Calculated properties

According to RPBE, hcp Pb (P63/mmc) (remark: not checked against measurements; the lattice has imaginary phonons at 295 K in one or more functionals) has a Sharvin conductance per unit area through the (0001) plane of 0.834 ×10¹⁵ S/m², a Sharvin conductance per unit area through the (10-10) plane of 0.789 ×10¹⁵ S/m², a Sharvin conductance per unit area through the (11-20) plane of 0.765 ×10¹⁵ S/m², a Sharvin conductance per unit area through the (10-11) plane of 0.832 ×10¹⁵ S/m² and a ballistic conductance per area, mean over all planes of 0.823 ×10¹⁵ S/m².
According to LAK, Au2PbP2 (Cmcm) (r2SCAN structure, axes a < c < b) has a Sharvin conductance per unit area through the (001) plane of 0.441 ×10¹⁵ S/m², a Sharvin conductance per unit area through the (100) plane of 0.519 ×10¹⁵ S/m², a Sharvin conductance per unit area through the (010) plane of 0.386 ×10¹⁵ S/m², a Sharvin conductance per unit area through the (110) plane of 0.521 ×10¹⁵ S/m², a Sharvin conductance per unit area through the (101) plane of 0.522 ×10¹⁵ S/m² and a Sharvin conductance per unit area through the (011) plane of 0.445 ×10¹⁵ S/m².
At the DFT-PBEsol level, NbRhP (Pnma) (r2SCAN structure, axes b < a < c) shows a Sharvin conductance per unit area through the (001) plane of 0.432 ×10¹⁵ S/m², a Sharvin conductance per unit area through the (100) plane of 0.452 ×10¹⁵ S/m², a Sharvin conductance per unit area through the (010) plane of 0.523 ×10¹⁵ S/m², a Sharvin conductance per unit area through the (110) plane of 0.501 ×10¹⁵ S/m², a Sharvin conductance per unit area through the (101) plane of 0.440 ×10¹⁵ S/m² and a Sharvin conductance per unit area through the (011) plane of 0.504 ×10¹⁵ S/m².
According to LAK, beta-Ta2H (C222) (r2SCAN structure, axes a < b < c) has a Sharvin conductance per unit area through the (001) plane of 0.733 ×10¹⁵ S/m², a Sharvin conductance per unit area through the (100) plane of 0.883 ×10¹⁵ S/m², a Sharvin conductance per unit area through the (010) plane of 0.741 ×10¹⁵ S/m², a Sharvin conductance per unit area through the (110) plane of 0.818 ×10¹⁵ S/m², a Sharvin conductance per unit area through the (101) plane of 0.827 ×10¹⁵ S/m² and a Sharvin conductance per unit area through the (011) plane of 0.786 ×10¹⁵ S/m².
At the DFT-PBEsol level, CsCl-type RuAl (remark: not checked against measurements) shows a Sharvin conductance per unit area through the (001) plane of 1.28 ×10¹⁵ S/m², a Sharvin conductance per unit area through the (110) plane of 1.37 ×10¹⁵ S/m², a Sharvin conductance per unit area through the (111) plane of 1.39 ×10¹⁵ S/m² and a ballistic conductance per area, mean over all planes of 1.36 ×10¹⁵ S/m².
According to DFT-HSE06, 3R-Ta2CS2 (r2SCAN structure) (remark: without dispersion, so weakly bound layers or chains may lie too far apart) has a Sharvin conductance per unit area through the (0001) plane of 0.0811 ×10¹⁵ S/m², a Sharvin conductance per unit area through the (10-10) plane of 0.479 ×10¹⁵ S/m², a Sharvin conductance per unit area through the (11-20) plane of 0.483 ×10¹⁵ S/m² and a Sharvin conductance per unit area through the (10-11) plane of 0.478 ×10¹⁵ S/m².
According to DFT-PBEsol, Rb2Au3 (Immm) (r2SCAN structure, axes a < b < c) has a Sharvin conductance per unit area through the (111) plane of 0.299 ×10¹⁵ S/m².
At the DFT-r2SCAN level, V3GeC (Cmcm) (r2SCAN structure, axes a < c < b) shows a Sharvin conductance per unit area through the (001) plane of 0.618 ×10¹⁵ S/m², a Sharvin conductance per unit area through the (100) plane of 0.365 ×10¹⁵ S/m², a Sharvin conductance per unit area through the (010) plane of 0.394 ×10¹⁵ S/m², a Sharvin conductance per unit area through the (110) plane of 0.370 ×10¹⁵ S/m², a Sharvin conductance per unit area through the (101) plane of 0.443 ×10¹⁵ S/m² and a Sharvin conductance per unit area through the (011) plane of 0.590 ×10¹⁵ S/m².
At the DFT-PBEsol level, LuAuGe (P63mc) (r2SCAN structure) shows a Sharvin conductance per unit area through the (0001) plane of 0.0664 ×10¹⁵ S/m², a Sharvin conductance per unit area through the (10-10) plane of 0.0951 ×10¹⁵ S/m², a Sharvin conductance per unit area through the (11-20) plane of 0.0984 ×10¹⁵ S/m² and a Sharvin conductance per unit area through the (10-11) plane of 0.0914 ×10¹⁵ S/m².
According to RPBE, body-centered tetragonal In (remark: not checked against measurements) has a Sharvin conductance per unit area through the (001) plane of 0.963 ×10¹⁵ S/m², a Sharvin conductance per unit area through the (100) plane of 0.904 ×10¹⁵ S/m², a Sharvin conductance per unit area through the (110) plane of 0.956 ×10¹⁵ S/m², a Sharvin conductance per unit area through the (101) plane of 0.943 ×10¹⁵ S/m², a Sharvin conductance per unit area through the (111) plane of 0.927 ×10¹⁵ S/m² and a ballistic conductance per area, mean over all planes of 0.935 ×10¹⁵ S/m².
According to DFT-PBEsol, Pt7Cu (Fm-3m) (remark: not checked against measurements) has a Sharvin conductance per unit area through the (001) plane of 1.55 ×10¹⁵ S/m², a Sharvin conductance per unit area through the (110) plane of 1.54 ×10¹⁵ S/m², a Sharvin conductance per unit area through the (111) plane of 1.45 ×10¹⁵ S/m² and a ballistic conductance per area, mean over all planes of 1.54 ×10¹⁵ S/m².
According to r2SCAN + SOC, LaRhGe2 (Cmcm) (r2SCAN structure, axes c < a < b) has a Sharvin conductance per unit area through the (001) plane of 0.633 ×10¹⁵ S/m², a Sharvin conductance per unit area through the (100) plane of 0.557 ×10¹⁵ S/m², a Sharvin conductance per unit area through the (010) plane of 0.252 ×10¹⁵ S/m², a Sharvin conductance per unit area through the (110) plane of 0.545 ×10¹⁵ S/m², a Sharvin conductance per unit area through the (101) plane of 0.590 ×10¹⁵ S/m² and a Sharvin conductance per unit area through the (011) plane of 0.619 ×10¹⁵ S/m².